Calculated properties

CHGNet 0.3.0 (machine-learned potential) predicts that the (110) face of MgCN2 (I-42d) (15.8 Å film) (remark: doubtful: the cells may differ in a second way, such as a distortion that only some of them made, so their differences needn't come from the stated change) has a surface energy of 0.25 J/m². PBEsol gives the (010) face of MgOsO4 (Cmmm) (16.2 Å film) a surface energy of 0.71 J/m². r2SCAN predicts that the (311) surface of Cu2O (Pn-3m) (5.1 Å film) has a surface energy of 0.77 J/m². r2SCAN gives the (11-20) face of SrRuNiO6 (P312) (7.5 Å film) (remark: doubtful) a surface energy of 0.78 J/m². PBEsol gives the (100) face of FeCo8 (I4/mmm) (7.4 Å film) a surface energy of 2.95 J/m². LDA gives the (100) face of BaCoSi2 (Pmmn) (9.7 Å film) (remark: doubtful: it includes the strain energy of another functional's geometry) a surface energy of 1.44 J/m². HSE06 gives the (010) face of GaAl4P2Sb3 (Cm) (4.2 Å film) a surface energy of 0.53 J/m². PET-MAD-S 1.6+D3(BJ) (machine-learned potential) gives the (010) face of AgHg2InS4 (Cm) (6.2 Å film) a surface energy of 0.38 J/m². PBEsol predicts that the (110) face of La3AuGa2 (P4/mmm) (10.6 Å film) has a surface energy of 0.89 J/m². r2SCAN predicts that the (10-10) face of HfZrSn (P-62m) (20.0 Å film) has a surface energy of 1.91 J/m². r2SCAN gives the (10-11) face of RhPt2Sn4 (R-3m) (3.6 Å film) a surface energy of 0.88 J/m². SevenNet-0 (machine-learned potential) gives the (010) face of Ba2RuO2Se2 (C2/m) (4.0 Å film) a surface energy of 0.35 J/m². r2SCAN+rVV10 predicts that the (100) surface of Rb2NaMnF6 (I4/mmm) (8.8 Å film) (remark: doubtful: it includes the strain energy of another functional's geometry) has a surface energy of 0.54 J/m². PET-OMat-S (machine-learned potential) predicts that the (100) face of FePd2Cu (I4/mmm) (3.9 Å film) has a surface energy of 1.64 J/m². MACE-MPA-0 (machine-learned potential) predicts that the (100) face of SrLaCo (Cmcm) (7.8 Å film) has a surface energy of 0.48 J/m². LDA predicts that the (110) face of Ba2CaFeO6 (Fm-3m) (11.5 Å film) (remark: doubtful: it includes the strain energy of another functional's geometry) has a surface energy of 1.33 J/m². HSEsol predicts that the (001) surface of Mg8PdAu2 (Immm) (12.5 Å film) (remark: doubtful: it includes the strain energy of another functional's geometry) has a surface energy of 1.03 J/m². LDA gives the (101) face of Rh2PdZn3 (P4/mmm) (11.3 Å film) (remark: doubtful: it includes the strain energy of another functional's geometry) a surface energy of 2.58 J/m². PBEsol predicts that the (100) face of TiAgAl2 (I-4m2) (7.8 Å film) has a surface energy of 1.77 J/m². vdW-DF3-opt2 gives the (010) face of Ge2SeTe (Cm) (8.1 Å film) (remark: doubtful: it includes the strain energy of another functional's geometry) a surface energy of 0.42 J/m². PBEsol predicts that the (100) surface of LaRhSiN (P4/nmm) (5.9 Å film) has a surface energy of 1.75 J/m². HSE06 predicts that the (100) surface of Ta2Nb4CN5 (C2/m) (5.6 Å film) (remark: doubtful: it includes the strain energy of another functional's geometry) has a surface energy of 2.71 J/m². LDA predicts that the (010) face of ScIn2N3 (Immm) (11.6 Å film) (remark: doubtful: it includes the strain energy of another functional's geometry) has a surface energy of 1.11 J/m². vdW-DF-C09 gives the (10-10) face of AuZn5 (P-62m) (16.5 Å film) (remark: doubtful: it includes the strain energy of another functional's geometry) a surface energy of 1.79 J/m². r2SCAN+D3(BJ)+SOC predicts that the (001) face of MgLa3Al (Cmcm) (8.2 Å film) has a surface energy of 0.93 J/m². PET-OMAD-S (machine-learned potential) gives the (11-20) surface of Ag2AuIn (P3m1) (9.0 Å film) a surface energy of 0.73 J/m². r2SCAN gives the (010) surface of Hf2CuGe2 (C2/m) (3.8 Å film) a surface energy of 1.82 J/m². r2SCAN gives the (010) face of Ti5CrN6 (C2/m) (13.3 Å film) (remark: not the ground state) a surface energy of 2.90 J/m². PBEsol predicts that the (0001) surface of Mn2PtNi9 (P-3m1) (6.1 Å film) has a surface energy of 2.40 J/m². TM gives the (100) face of LaRu2Ge2 (I4/mmm) (4.3 Å film) (remark: doubtful: it includes the strain energy of another functional's geometry) a surface energy of 1.97 J/m². HISS gives the (101) face of InGaTe2 (I4/mcm) (13.0 Å film) (remark: doubtful: it includes the strain energy of another functional's geometry) a surface energy of 0.34 J/m². LDA predicts that the (010) surface of CaPdGe (P21/c) (5.7 Å film) (remark: doubtful: it includes the strain energy of another functional's geometry) has a surface energy of 1.30 J/m².